DFT results

melt-quenched amorphous InGaZnO4 (quench rate 3 K/ps), O atom (bonded to 3 Ga; 3.20 Å from the defect) at an O vacancy (charge 0; the missing O was bonded to 2 In and 1 Zn; nearest metals In at 1.8 Å, In at 1.9 Å, Zn at 2.0 Å, Ga at 3.0 Å and Zn at 3.4 Å) by LAK on r²SCAN geometries (remark: such values missed their lab check; a learned potential made the glass) -> ¹⁷O C_Q 5.68 MHz